Computed values

Formula; Case; Method; Mean Ag bond length inside a domain [Å]; Mean bond length dav of Ag in the domain-wall layer [Å]
wurtzite AgI, 180° domain wall, (10-10) wall plane; zigzag IDB*; r2SCAN+rVV10; 2.822; 2.881